formula; space group; functional; result; experimental value
tetragonal BaGe₂As₂; P4₂mc, no. 105; r2SCAN; "density ρ 5.34 g/cm^3; energy relative to the most stable decomposition products -17 meV atom⁻¹; crystal binding energy relative to isolated atoms 3.73 eV atom⁻¹"; density 5.37 g/cm³ (single crystal, measured density)
rhombohedral AlWO₃; R3c, no. 161; r2SCAN+U; "density ρ 8.32 g/cm^3; energy relative to the most stable decomposition products 250 meV atom⁻¹"; -
cubic VWTc₂; Fm3̄m, no. 225; r2SCAN; "density ρ 12.40 g/cm^3; energy relative to the most stable decomposition products 0 meV atom⁻¹; crystal binding energy relative to isolated atoms 6.52 eV atom⁻¹; N(EF) 0.83 per eV per atom"; -
monoclinic BaCeN₂; Cm, no. 8; r2SCAN; "density ρ 6.77 g/cm^3; crystal binding energy relative to isolated atoms 5.14 eV atom⁻¹"; -
tetragonal Fe₃Ag₃Au₂; P4/mmm, no. 123; r2SCAN; "density ρ 11.92 g/cm^3; energy relative to the most stable decomposition products 59 meV atom⁻¹; crystal binding energy relative to isolated atoms 3.67 eV atom⁻¹; N(EF) 0.42 per eV per atom"; -
ZnSb2; P21/c; r2SCAN; "density ρ 5.51 g/cm^3; energy relative to the most stable decomposition products -47 meV atom⁻¹; crystal binding energy relative to isolated atoms 2.28 eV atom⁻¹"; -
orthorhombic BiScO₃; Pnma, no. 62; r2SCAN; "density ρ 7.67 g/cm^3; energy relative to the most stable decomposition products 36 meV atom⁻¹; crystal binding energy relative to isolated atoms 5.50 eV atom⁻¹"; -
cubic Mg₂PdAg; Fm3̄m, no. 225; r2SCAN; "density ρ 6.50 g/cm^3; energy relative to the most stable decomposition products 7 meV atom⁻¹; crystal binding energy relative to isolated atoms 3.06 eV atom⁻¹; N(EF) 0.32 per eV per atom"; -
tetragonal CaScAg₂; P4/mmm, no. 123; PBEsol; "density ρ 5.77 g/cm^3; energy relative to the most stable decomposition products 12 meV atom⁻¹; N(EF) 0.79 per eV per atom"; -
rhombohedral Sr₂Hf₇O₁₆; R3̄, no. 148; r2SCAN; "density ρ 8.92 g/cm^3; energy relative to the most stable decomposition products 4 meV atom⁻¹; crystal binding energy relative to isolated atoms 7.48 eV atom⁻¹"; -
full-Heusler Fe2TaAl; Fm-3m; r2SCAN; "density ρ 10.52 g/cm^3; energy relative to the most stable decomposition products -36 meV atom⁻¹; crystal binding energy relative to isolated atoms 5.51 eV atom⁻¹"; -
CuCdAlTe3; Cm; r2SCAN+rVV10; "density ρ 5.52 g/cm^3; energy relative to the most stable decomposition products 16 meV atom⁻¹; crystal binding energy relative to isolated atoms 3.21 eV atom⁻¹"; -
GdB3O6; P-1; r2SCAN; "density ρ 4.16 g/cm^3; crystal binding energy relative to isolated atoms 6.86 eV atom⁻¹"; -
tetragonal CsCaLaNi₆P₆; P4/nmm, no. 129; r2SCAN; "density ρ 5.51 g/cm^3; energy relative to the most stable decomposition products 28 meV atom⁻¹; crystal binding energy relative to isolated atoms 4.51 eV atom⁻¹; N(EF) 0.51 per eV per atom"; -
tetragonal HfZrO₄; P4̄m2, no. 115; r2SCAN; "density ρ 8.25 g/cm^3; energy relative to the most stable decomposition products 38 meV atom⁻¹; crystal binding energy relative to isolated atoms 7.64 eV atom⁻¹"; -
cubic AlCr₂Te₄; Fd3̄m, no. 227; r2SCAN; "density ρ 5.56 g/cm^3; energy relative to the most stable decomposition products 33 meV atom⁻¹; crystal binding energy relative to isolated atoms 3.26 eV atom⁻¹; N(EF) 0.34 per eV per atom"; -
orthorhombic In₃SnO₆; Ibca, no. 73; r2SCAN; "density ρ 6.93 g/cm^3; energy relative to the most stable decomposition products 87 meV atom⁻¹; crystal binding energy relative to isolated atoms 4.47 eV atom⁻¹; N(EF) 0.09 per eV per atom"; -
tetragonal Cu₃Al; I4/mmm, no. 139; PBEsol; "density ρ 7.56 g/cm^3; energy relative to the most stable decomposition products 1 meV atom⁻¹; N(EF) 0.32 per eV per atom"; -
rhombohedral NaSnBr₃; R3c, no. 161; r2SCAN+rVV10; "density ρ 3.90 g/cm^3; energy relative to the most stable decomposition products 32 meV atom⁻¹; crystal binding energy relative to isolated atoms 3.00 eV atom⁻¹"; -
rhombohedral CrV(BO₃)₂; R3̄, no. 148; r2SCAN+U; "density ρ 4.14 g/cm^3; energy relative to the most stable decomposition products -2 meV atom⁻¹"; -
tetragonal GdYH₂O₂; P4/nmm, no. 129; r2SCAN; "density ρ 6.05 g/cm^3; energy relative to the most stable decomposition products 12 meV atom⁻¹; crystal binding energy relative to isolated atoms 5.53 eV atom⁻¹"; -
hexagonal NbTe₂; P6₃/mmc, no. 194; r2SCAN+D4; "density ρ 6.86 g/cm^3; energy relative to the most stable decomposition products -51 meV atom⁻¹; N(EF) 0.38 per eV per atom"; NbTe2 (hexagonal): density 7.6 g/cm³ (298 K)
orthorhombic K₂CaHgSbAs; Pmc2₁, no. 26; r2SCAN+rVV10; "density ρ 4.96 g/cm^3; crystal binding energy relative to isolated atoms 2.49 eV atom⁻¹"; -
β-TaON; -; r2SCAN; "density ρ 10.95 g/cm^3; energy relative to the most stable decomposition products -53 meV atom⁻¹; crystal binding energy relative to isolated atoms 7.37 eV atom⁻¹"; -